First-principles data

orthorhombic MgCd2ZnO4 [Imma] | MACE-MPA-0 (machine-learned potential) | bulk modulus B 139 GPa
cubic AuIn2 [Fm-3m] | HSE | density of states within about 0.4 eV of the Fermi energy 0.292 states/eV per atom
trigonal Zr6N2O [P-31m] | rMS-RPBEl | cell volume per atom 16.4 A^3/atom
Sn2Pb2S2TeSe [Pm], +1.2% uniaxial strain along [100] | r2SCAN+rVV10 | frequency of the lowest Γ-point optical mode (negative values denote imaginary frequencies) 26.47 cm-1